Calculated properties

9M-IrBaO3
functional: DFT (r2SCAN)
particle elongation (Gibbs–Wulff construction): 1.33
flatness of the equilibrium crystal habit: 1.01
proportion of the equilibrium particle surface occupied by the dominant facet type: 34 %
mean surface energy of the equilibrium morphology: 0.854 J/m²
energy of formation for a particle 5 nanometres in size: -1.714 eV per atom
Wadell sphericity of the Wulff polyhedron: 0.89

anti-CdI2-type Ti2O
functional: r2SCAN+rVV10
particle elongation (Gibbs–Wulff construction): 1
flatness of the equilibrium crystal habit: 1.08
mean surface energy of the equilibrium morphology: 2.20 J/m²
energy of formation for a particle 5 nanometres in size: -1.810 eV per atom
Wadell sphericity of the Wulff polyhedron: 0.91

Ba5Ir2 (C2/c)
functional: DFT (r2SCAN)
remark: with most of the surface rearranged
particle elongation (Gibbs–Wulff construction): 1.14
flatness of the equilibrium crystal habit: 1.347
energy of formation for a particle 5 nanometres in size: -0.061 eV per atom

Sc6SiS4 (Cmcm, No. 63)
functional: DFT (r2SCAN)
particle elongation (Gibbs–Wulff construction): 1.18
flatness of the equilibrium crystal habit: 1.05
proportion of the equilibrium particle surface occupied by the dominant facet type: 51 %
mean surface energy of the equilibrium morphology: 0.94 J/m²
energy of formation for a particle 5 nanometres in size: -1.574 eV per atom
Wadell sphericity of the Wulff polyhedron: 0.88

LaAuTe2 (Pbcm)
functional: DFT (r2SCAN)
remark: with most of the surface rearranged
particle elongation (Gibbs–Wulff construction): 1.02
flatness of the equilibrium crystal habit: 1.154
proportion of the equilibrium particle surface occupied by the dominant facet type: 26 %
mean surface energy of the equilibrium morphology: 0.44 J/m²
energy of formation for a particle 5 nanometres in size: -1.111 eV per atom
Wadell sphericity of the Wulff polyhedron: 0.94

PbZr2N (P63/mmc, No. 194)
functional: r2SCAN+rVV10
particle elongation (Gibbs–Wulff construction): 1.07
flatness of the equilibrium crystal habit: 1
mean surface energy of the equilibrium morphology: 1.53 J/m²
energy of formation for a particle 5 nanometres in size: -0.949 eV per atom
Wadell sphericity of the Wulff polyhedron: 0.96

Sr3Sb2O (Cmcm)
functional: r2SCAN+rVV10
particle elongation (Gibbs–Wulff construction): 1.03
flatness of the equilibrium crystal habit: 1.239
proportion of the equilibrium particle surface occupied by the dominant facet type: 24 %
mean surface energy of the equilibrium morphology: 0.68 J/m²
energy of formation for a particle 5 nanometres in size: -1.561 eV per atom
Wadell sphericity of the Wulff polyhedron: 0.95

Sc2Te (Pnma, No. 62)
functional: r2SCAN+rVV10
particle elongation (Gibbs–Wulff construction): 1.02
flatness of the equilibrium crystal habit: 1.169
proportion of the equilibrium particle surface occupied by the dominant facet type: 17 %
mean surface energy of the equilibrium morphology: 1.16 J/m²
energy of formation for a particle 5 nanometres in size: -0.737 eV per atom
Wadell sphericity of the Wulff polyhedron: 0.96